Experiment gives Ni (Fm-3m) a work function of 5.15 eV (clean metal electrode).
Task: estimate the r2SCAN+rVV10 on rescaled PBEsol geometries result for the (221) surface of Ni (space group Fm-3m) (unreconstructed, vicinal to (111)) (remark: not checked against measurements).
Answer: workfunction 4.64 eV